Calculations on a (100) slab of LaNiSb (F-43m) (terminated by Ni over LaSb, from the bulk band edges) with r²SCAN yield an electron affinity of 3.4 eV.
With r2SCAN+U, we obtain for a disordered solid solution of Fe0.25Zn0.75V2O4 (I4_1/a) a ΔEf of -2.3 eV atom⁻¹.